DFT results

Crystal & Space group & Method & CBM effective mass [m₀] \\
\hline
Zn5STe4 & I-4 & r2SCAN & 0.12 \\